Relaxed structures from a DFT study of the reaction H2(g) + Cl* → H* + HCl(g) (exchange with a surface group; the molecule's H atom bonds to the surface group's Cl atom, and the rest of the molecule stays on the surface) at a surface In atom on otherwise clean InN(11-20)

They can include metastable forms and reference structures, such as a clean host or a free molecule. Learned potentials proposed many of the starting structures, and made any amorphous part.

A slab (ClH17In40N40), relaxed in r2SCAN+rVV10 with the first 32 atoms held:
98
Lattice="12.2549 0 0 0 11.4112 0 0 0 27.5" pbc="T T F"
H 4.277 2.294 6
H 10.405 2.294 6
H 1.85 5.147 6
H 7.978 5.147 6
H 4.277 8 6
H 10.405 8 6
H 1.85 10.852 6
H 7.978 10.852 6
H 1.5 2.487 6.607
H 7.627 2.487 6.607
H 4.628 5.34 6.607
H 10.755 5.34 6.607
H 1.5 8.193 6.607
H 7.627 8.193 6.607
H 4.628 11.046 6.607
H 10.755 11.046 6.607
In 1.021 0 7.436
In 7.149 0 7.436
N 1.021 2.165 7.436
N 7.149 2.165 7.436
In 5.106 2.853 7.436
In 11.234 2.853 7.436
N 5.106 5.018 7.436
N 11.234 5.018 7.436
In 1.021 5.706 7.436
In 7.149 5.706 7.436
N 1.021 7.87 7.436
N 7.149 7.87 7.436
In 5.106 8.558 7.436
In 11.234 8.558 7.436
N 5.106 10.723 7.436
N 11.234 10.723 7.436
In 4.055 0.038 9.192
In 10.183 0.038 9.193
N 4.111 2.201 9.231
N 10.24 2.201 9.231
In 2.069 2.894 9.195
In 8.2 2.897 9.195
N 2.017 5.057 9.232
N 8.132 5.058 9.243
In 4.06 5.744 9.195
In 10.176 5.742 9.193
N 4.109 7.904 9.23
N 10.24 7.905 9.228
In 2.068 8.596 9.196
In 8.199 8.594 9.191
N 2.015 10.759 9.23
N 8.143 10.758 9.226
In 0.999 0.05 10.975
In 7.138 0.046 10.974
N 1.047 2.218 10.967
N 7.18 2.213 10.968
In 5.134 2.888 10.972
In 11.25 2.895 10.982
N 5.092 5.055 10.971
N 11.202 5.062 10.963
In 0.992 5.752 10.977
In 7.14 5.753 11.02
N 1.04 7.919 10.965
N 7.165 7.915 10.95
In 5.128 8.614 10.968
In 11.244 8.602 10.979
N 5.083 10.781 10.965
N 11.21 10.77 10.963
In 4.062 5.771 12.723
N 4.077 7.912 12.745
N 8.18 10.729 12.735
In 4.063 0.041 12.782
In 10.196 0.032 12.784
N 4.085 2.216 12.765
N 10.226 2.194 12.768
In 2.048 2.897 12.79
In 8.203 2.898 12.788
N 2.047 5.057 12.758
N 8.127 5.056 12.806
In 10.173 5.729 12.78
N 10.216 7.891 12.758
In 2.05 8.612 12.781
In 8.178 8.567 12.776
N 2.033 10.771 12.759
In 6.982 0.103 14.312
In 0.835 0.174 14.341
In 5.32 2.931 14.334
In 0.827 5.891 14.311
In 5.293 8.722 14.309
In 11.403 8.72 14.337
In 11.402 3.025 14.358
N 7.199 2.141 14.51
N 5.138 5.041 14.464
N 11.201 5.065 14.522
N 1.065 7.925 14.546
N 7.168 7.913 14.517
N 5.054 10.762 14.539
N 11.193 10.761 14.544
N 1.059 2.214 14.555
In 7.218 5.832 14.624
H 4.659 5.313 15.326
Cl 7.982 4.864 16.646

A slab (ClH19In40N40), relaxed in r2SCAN+rVV10 with the first 32 atoms held:
100
Lattice="12.2549 0 0 0 11.4112 0 0 0 27.5" pbc="T T F"
H 4.277 2.294 6
H 10.405 2.294 6
H 1.85 5.147 6
H 7.978 5.147 6
H 4.277 8 6
H 10.405 8 6
H 1.85 10.852 6
H 7.978 10.852 6
H 1.5 2.487 6.607
H 7.627 2.487 6.607
H 4.628 5.34 6.607
H 10.755 5.34 6.607
H 1.5 8.193 6.607
H 7.627 8.193 6.607
H 4.628 11.046 6.607
H 10.755 11.046 6.607
In 1.021 0 7.436
In 7.149 0 7.436
N 1.021 2.165 7.436
N 7.149 2.165 7.436
In 5.106 2.853 7.436
In 11.234 2.853 7.436
N 5.106 5.018 7.436
N 11.234 5.018 7.436
In 1.021 5.706 7.436
In 7.149 5.706 7.436
N 1.021 7.87 7.436
N 7.149 7.87 7.436
In 5.106 8.558 7.436
In 11.234 8.558 7.436
N 5.106 10.723 7.436
N 11.234 10.723 7.436
In 4.055 0.04 9.191
In 10.182 0.038 9.193
N 4.112 2.203 9.231
N 10.24 2.201 9.231
In 2.07 2.893 9.195
In 8.199 2.897 9.195
N 2.017 5.056 9.233
N 8.131 5.059 9.243
In 4.061 5.743 9.195
In 10.175 5.742 9.192
N 4.11 7.905 9.229
N 10.24 7.905 9.228
In 2.068 8.596 9.195
In 8.199 8.594 9.191
N 2.015 10.759 9.229
N 8.143 10.757 9.226
In 0.997 0.048 10.972
In 7.138 0.047 10.975
N 1.043 2.216 10.967
N 7.183 2.214 10.97
In 5.135 2.887 10.975
In 11.247 2.897 10.983
N 5.093 5.054 10.97
N 11.201 5.063 10.963
In 0.992 5.751 10.975
In 7.141 5.752 11.021
N 1.038 7.918 10.964
N 7.167 7.915 10.951
In 5.129 8.614 10.968
In 11.244 8.601 10.98
N 5.084 10.781 10.962
N 11.208 10.769 10.963
In 4.064 5.771 12.72
N 4.076 7.912 12.742
N 8.177 10.731 12.738
In 4.062 0.044 12.777
In 10.194 0.034 12.783
N 4.086 2.216 12.761
N 10.228 2.195 12.772
In 2.051 2.897 12.782
In 8.199 2.897 12.797
N 2.047 5.058 12.758
N 8.128 5.056 12.808
In 10.173 5.727 12.783
N 10.216 7.891 12.761
In 2.051 8.611 12.777
In 8.177 8.567 12.778
N 2.032 10.77 12.753
In 6.977 0.105 14.313
In 0.839 0.169 14.335
In 0.828 5.895 14.31
In 5.292 8.724 14.307
In 11.399 8.723 14.339
In 5.298 2.928 14.353
In 11.412 3.02 14.358
N 7.184 2.143 14.51
N 5.134 5.041 14.462
N 11.207 5.059 14.521
N 1.062 7.93 14.543
N 7.167 7.915 14.518
N 5.048 10.763 14.536
N 11.195 10.766 14.542
N 1.075 2.211 14.561
In 7.208 5.832 14.62
H 4.654 5.317 15.32
H 3.21 2.434 15.952
H 3.827 2.436 16.39
Cl 7.942 4.883 16.665

A slab (ClH19In40N40), relaxed in r2SCAN+rVV10 with the first 32 atoms held:
100
Lattice="12.2549 0 0 0 11.4112 0 0 0 27.5" pbc="T T F"
H 4.277 2.294 6
H 10.405 2.294 6
H 1.85 5.147 6
H 7.978 5.147 6
H 4.277 8 6
H 10.405 8 6
H 1.85 10.852 6
H 7.978 10.852 6
H 1.5 2.487 6.607
H 7.627 2.487 6.607
H 4.628 5.34 6.607
H 10.755 5.34 6.607
H 1.5 8.193 6.607
H 7.627 8.193 6.607
H 4.628 11.046 6.607
H 10.755 11.046 6.607
In 1.021 0 7.436
In 7.149 0 7.436
N 1.021 2.165 7.436
N 7.149 2.165 7.436
In 5.106 2.853 7.436
In 11.234 2.853 7.436
N 5.106 5.018 7.436
N 11.234 5.018 7.436
In 1.021 5.706 7.436
In 7.149 5.706 7.436
N 1.021 7.87 7.436
N 7.149 7.87 7.436
In 5.106 8.558 7.436
In 11.234 8.558 7.436
N 5.106 10.723 7.436
N 11.234 10.723 7.436
In 4.055 0.039 9.192
In 10.183 0.038 9.193
N 4.111 2.202 9.23
N 10.24 2.201 9.231
In 2.069 2.893 9.195
In 8.199 2.897 9.194
N 2.017 5.056 9.233
N 8.131 5.059 9.243
In 4.06 5.744 9.195
In 10.175 5.742 9.192
N 4.111 7.906 9.23
N 10.24 7.904 9.228
In 2.069 8.596 9.196
In 8.199 8.594 9.192
N 2.015 10.759 9.23
N 8.143 10.757 9.225
In 0.999 0.048 10.975
In 7.139 0.044 10.975
N 1.046 2.216 10.967
N 7.18 2.212 10.967
In 5.134 2.887 10.972
In 11.249 2.895 10.983
N 5.092 5.054 10.971
N 11.201 5.061 10.962
In 0.991 5.751 10.975
In 7.139 5.753 11.019
N 1.038 7.918 10.966
N 7.167 7.916 10.952
In 5.128 8.613 10.972
In 11.243 8.602 10.98
N 5.084 10.781 10.963
N 11.21 10.77 10.963
In 4.064 5.772 12.721
N 4.077 7.912 12.744
N 8.179 10.729 12.736
In 4.063 0.04 12.78
In 10.196 0.031 12.785
N 4.085 2.216 12.763
N 10.225 2.192 12.768
In 2.049 2.898 12.788
In 8.202 2.898 12.787
N 2.048 5.058 12.756
N 8.126 5.055 12.805
In 10.171 5.73 12.778
N 10.217 7.893 12.761
In 2.051 8.61 12.778
In 8.175 8.567 12.781
N 2.032 10.769 12.758
In 6.977 0.101 14.31
In 0.839 0.176 14.339
In 5.316 2.927 14.336
In 0.826 5.887 14.308
In 5.281 8.719 14.322
In 11.405 8.718 14.34
In 11.398 3.023 14.359
N 7.196 2.14 14.507
N 5.135 5.037 14.465
N 11.2 5.064 14.518
N 7.161 7.913 14.517
N 5.05 10.764 14.538
N 11.199 10.76 14.541
N 1.058 2.217 14.553
In 7.213 5.832 14.621
N 1.07 7.922 14.551
H 4.655 5.312 15.324
H 3.189 7.962 16.024
H 3.811 7.868 16.44
Cl 7.975 4.887 16.656

A slab (ClH19In40N40), relaxed in r2SCAN+rVV10 with the first 32 atoms held:
100
Lattice="12.2549 0 0 0 11.4112 0 0 0 27.5" pbc="T T F"
H 4.277 2.294 6
H 10.405 2.294 6
H 1.85 5.147 6
H 7.978 5.147 6
H 4.277 8 6
H 10.405 8 6
H 1.85 10.852 6
H 7.978 10.852 6
H 1.5 2.487 6.607
H 7.627 2.487 6.607
H 4.628 5.34 6.607
H 10.755 5.34 6.607
H 1.5 8.193 6.607
H 7.627 8.193 6.607
H 4.628 11.046 6.607
H 10.755 11.046 6.607
In 1.021 0 7.436
In 7.149 0 7.436
N 1.021 2.165 7.436
N 7.149 2.165 7.436
In 5.106 2.853 7.436
In 11.234 2.853 7.436
N 5.106 5.018 7.436
N 11.234 5.018 7.436
In 1.021 5.706 7.436
In 7.149 5.706 7.436
N 1.021 7.87 7.436
N 7.149 7.87 7.436
In 5.106 8.558 7.436
In 11.234 8.558 7.436
N 5.106 10.723 7.436
N 11.234 10.723 7.436
In 4.054 0.038 9.192
In 10.183 0.038 9.193
N 4.111 2.201 9.231
N 10.24 2.201 9.231
In 2.069 2.894 9.195
In 8.2 2.897 9.195
N 2.016 5.056 9.232
N 8.132 5.059 9.243
In 4.059 5.744 9.194
In 10.176 5.742 9.193
N 4.109 7.905 9.23
N 10.24 7.905 9.228
In 2.068 8.596 9.196
In 8.199 8.594 9.191
N 2.015 10.759 9.231
N 8.143 10.758 9.226
In 0.998 0.05 10.975
In 7.138 0.046 10.974
N 1.047 2.217 10.967
N 7.181 2.214 10.968
In 5.134 2.887 10.973
In 11.25 2.895 10.982
N 5.092 5.055 10.969
N 11.201 5.061 10.963
In 0.991 5.751 10.976
In 7.14 5.753 11.019
N 1.04 7.919 10.965
N 7.166 7.915 10.95
In 5.128 8.615 10.968
In 11.244 8.602 10.98
N 5.083 10.781 10.965
N 11.21 10.77 10.963
In 4.062 5.771 12.72
N 4.076 7.912 12.744
N 8.18 10.73 12.734
In 4.062 0.04 12.782
In 10.197 0.033 12.784
N 4.085 2.214 12.765
N 10.225 2.194 12.768
In 2.048 2.897 12.789
In 8.202 2.898 12.79
N 2.047 5.057 12.757
N 8.128 5.055 12.806
In 10.174 5.729 12.781
N 10.216 7.891 12.758
In 2.05 8.612 12.781
In 8.177 8.567 12.776
N 2.032 10.771 12.759
In 6.981 0.101 14.311
In 0.836 0.174 14.341
In 5.319 2.932 14.335
In 0.828 5.89 14.311
In 5.291 8.72 14.311
In 11.402 8.72 14.337
In 11.403 3.025 14.358
N 7.197 2.14 14.511
N 5.139 5.041 14.458
N 11.202 5.065 14.524
N 1.065 7.925 14.546
N 7.169 7.916 14.518
N 5.053 10.761 14.54
N 11.193 10.761 14.545
N 1.06 2.215 14.556
In 7.215 5.835 14.619
H 4.662 5.31 15.32
Cl 7.97 4.892 16.66
H 5.063 5.206 17.622
H 4.331 5.291 17.731

A slab (H18In40N40), relaxed in r2SCAN+rVV10 with the first 32 atoms held:
98
Lattice="12.2549 0 0 0 11.4112 0 0 0 27.5" pbc="T T F"
H 4.277 2.294 6
H 10.405 2.294 6
H 1.85 5.147 6
H 7.978 5.147 6
H 4.277 8 6
H 10.405 8 6
H 1.85 10.852 6
H 7.978 10.852 6
H 1.5 2.487 6.607
H 7.627 2.487 6.607
H 4.628 5.34 6.607
H 10.755 5.34 6.607
H 1.5 8.193 6.607
H 7.627 8.193 6.607
H 4.628 11.046 6.607
H 10.755 11.046 6.607
In 1.021 0 7.436
In 7.149 0 7.436
N 1.021 2.165 7.436
N 7.149 2.165 7.436
In 5.106 2.853 7.436
In 11.234 2.853 7.436
N 5.106 5.018 7.436
N 11.234 5.018 7.436
In 1.021 5.706 7.436
In 7.149 5.706 7.436
N 1.021 7.87 7.436
N 7.149 7.87 7.436
In 5.106 8.558 7.436
In 11.234 8.558 7.436
N 5.106 10.723 7.436
N 11.234 10.723 7.436
In 4.054 0.038 9.191
In 10.182 0.038 9.192
N 4.11 2.202 9.229
N 10.238 2.201 9.229
In 2.069 2.894 9.194
In 8.197 2.899 9.197
N 2.018 5.056 9.233
N 8.127 5.061 9.248
In 4.062 5.743 9.197
In 10.173 5.74 9.193
N 4.109 7.905 9.228
N 10.24 7.903 9.227
In 2.068 8.595 9.195
In 8.199 8.592 9.192
N 2.015 10.759 9.23
N 8.143 10.757 9.226
In 0.998 0.048 10.973
In 7.139 0.042 10.976
N 1.046 2.216 10.967
N 7.182 2.21 10.972
In 5.137 2.89 10.966
In 11.249 2.896 10.978
N 5.091 5.055 10.974
N 11.203 5.063 10.966
In 0.995 5.752 10.976
In 7.14 5.756 11.035
N 1.038 7.918 10.965
N 7.167 7.919 10.95
In 5.128 8.612 10.967
In 11.244 8.6 10.978
N 5.084 10.779 10.961
N 11.21 10.769 10.962
In 4.076 5.776 12.733
N 4.076 7.917 12.744
N 8.175 10.728 12.742
In 4.064 0.035 12.778
In 10.192 0.031 12.781
N 4.089 2.209 12.754
N 10.223 2.192 12.763
In 2.057 2.901 12.783
In 8.202 2.912 12.788
N 2.053 5.062 12.76
N 8.119 5.066 12.82
In 10.164 5.73 12.779
N 10.217 7.893 12.758
In 2.05 8.608 12.78
In 8.172 8.557 12.785
N 2.033 10.768 12.755
In 6.982 0.123 14.31
In 0.839 0.175 14.332
In 5.311 2.942 14.318
In 11.414 3.022 14.337
In 0.821 5.889 14.306
In 5.309 8.717 14.303
In 11.401 8.726 14.332
N 7.201 2.166 14.531
N 5.142 5.047 14.477
N 11.191 5.06 14.53
N 1.059 7.922 14.545
N 7.161 7.871 14.503
N 5.062 10.761 14.534
N 11.194 10.768 14.543
N 1.07 2.216 14.552
In 7.276 5.789 14.73
H 4.627 5.309 15.321
H 7.862 5.056 16.173
